r²SCAN gives Ag6ZnGa8 in R-3 an electric field gradient V_zz at Ag of 3.35 ×10²¹ V/m², a quadrupole asymmetry parameter for silver of 0.57, an electric field gradient V_zz at Zn of 7.55 ×10²¹ V/m², a quadrupole asymmetry parameter for zinc of 0.00, an unsigned quadrupole coupling constant (QCC) of Zn of 22.3 MHz and a highest Zn NQR frequency of 6.68 MHz.